According to r2SCAN, AgGePS (Pca21) has a net magnetization of 0.00 μB/atom. At the r2SCAN level, UIrGa5 intermetallic (P4/mmm) shows a D_calc of 10.23 g/cm³, a decomposition energy (negative if stable) of -65 meV/atom, an atomization energy per atom of 4.36 eV atom⁻¹ and a DOS at EF of 0.18 per eV per atom. At the r²SCAN+rVV10 level, HgCdTeS (R3m) shows a D_calc of 6.60 g/cm³, a decomposition energy (negative if stable) of 85 meV/atom, an atomization energy per atom of 2.30 eV atom⁻¹ and a DOS at EF of 0.01 per eV per atom. At the r²SCAN+rVV10 level, ScZr2Sb (scandium zirconium antimonide) (P42/mmc) (remark: the magnetic order is undecided) shows a maximum atomic magnetic moment μ_max of 0.06 μ_B, a magnetisation μ0M of 0.01 T, an absolute value of the spin polarization at EF of 0.00 % and a magnetic energy difference ΔE = E_other − EFM (lowest-energy other order) of 0.0 meV per magnetic atom. According to r2SCAN, a (20-25)-oriented surface of Nb7Rh6 intermetallic (R-3m) has a specific surface energy of 2.55 J/m². At the r2SCAN level, LaGeS3 (P21/c) shows a mean atomic volume of 24.1 Å³ per atom. According to r²SCAN+rVV10, against HSE06's band edges, the scandium interstitial in SiSeS (P21/c) has a donor transition level below the conduction band minimum of 1.43 eV, an acceptor energy level EA measured from the top of the valence band of 2.26 eV and a distance of the deepest charge transition level from the closer band edge of 1.43 eV. According to r2SCAN, KNa3Li12Si4O16 (I4/m) has a D_calc of 2.55 g/cm³, a decomposition energy (negative if stable) of -5 meV/atom and an atomization energy per atom of 4.93 eV atom⁻¹.